DFT results

Al5NP4 [I-4], V_P^0 center, 30-atom cell by DFT (PBEsol) → total spin moment m_s of the cell 0.997 μ_B, maximum spin magnetic moment on a single atom 0.053 μ_B
SrZnSi [P6_3/mmc], Ga_Si center, 1 in 8 by hybrid DFT (HSE06) → substitution energy E_sub 0.48 eV
Ta2CrC3 [P-3m1], Hf_Cr center, 1 in 8 by DFT (PBEsol) (remark: doubtful: two programs disagree under PBEsol) → N(E) within ~0.4 eV of E_F 0.435 states/eV per atom, total spin moment m_s of the cell 11.42 μ_B
Ti2Si [I4/mcm] by BLYP → N(E) within ~0.4 eV of E_F 0.675 states/eV per atom
Pt2Cu3Al2 [R3m] by EAM (force field) (remark: doubtful: it relaxed to a cell whose proportions differ from the given one's by over 8%) → volume 13.7 Å³/atom
Cs2RbAsF6(110) surface [Fm-3m], 13.3 Å film by DFT (LDA) → E_vac − E_CBM 1.47 eV
Hf3TiP4 [P3m1], (11-20) surface, 7.2 Å film by DFT (PBEsol) → work function Φ 4.16 eV
AgCd2GaSe4(010) surface [Cm], 6.3 Å film by HSE03 → ionization energy 5.89 eV
Ba2SrS3 [Immm] by DFT (r2SCAN) → volume 31.3 Å³/atom
AgInBi [Immm] by PET-OMAD-S (machine-learned potential) → volume 24.1 Å³/atom
BaRh6Si4 [P-6m2], Ga_Si center (9-fold site), 1 in 12 by hybrid DFT (HSE06) (remark: doubtful: it includes the strain energy of another functional's geometry) → substitution energy E_sub 1.32 eV
PbClBr(010) surface [Pnma], 9.1 Å film by DFT (r2SCAN) → theoretical band gap 3.68 eV
La2Zn4SnGe3 [P-4m2], V_La^0 center, 30-atom cell, from the pure elements by DFT (r2SCAN) → formation enthalpy 2.49 eV
TaWMo2, (010) thin film, about 9 Å thick (on the ordered crystal's own axes), with Ru for the outermost Mo by hybrid DFT (HSE06) → work function Φ 4.65 eV
CdHg3Te4 [R3m], V_Te^0 center (site 3 of 4), 32-atom cell by DFT (PBEsol) → theoretical HOMO-LUMO gap 0.000 eV
Rb2CaZn2Se4 [C2/m] by DFT (PBEsol) → volume 27.2 Å³/atom
SrHOI [P6_3mc] by MACE-MPA-0 (machine-learned potential) → lowest zone-center optical phonon frequency (negative if imaginary) 25.32 cm^-1
Y2CrMnO6 [P2_1/c] by hybrid DFT (HSE06) (remark: not the ground state) → maximum spin magnetic moment on a single atom 3.455 μ_B
Ag2MnCr2S6(010) surface [C2/m], 15.4 Å film by DFT (r2SCAN) → E_vac − E_CBM 4.96 eV
Zr6Ga2Al(10-10) surface [P-62m], 13.0 Å film by r2SCAN+SOC (remark: doubtful: it includes the strain energy of another functional's geometry) → surface formation energy 1.90 J/m²
Fe2Pd3Ni(100) surface [C2/m], 3.9 Å film by hybrid DFT (HSE06) → net magnetic moment μ 1.44 μ_B/atom
Pt3Te2(10-11) surface [R32], 14.1 Å film by DFT (PBEsol) → N(E) within ~0.2 eV of E_F 0.411 states/eV per atom
Sc2Ir3Ga [P-3m1] by DFT (PBEsol) → incompressibility 203 GPa
La3ZrSb5 [P6_3/mcm], V_La^0 center, 36-atom cell, from the pure elements by DFT (PBEsol) → formation enthalpy 4.13 eV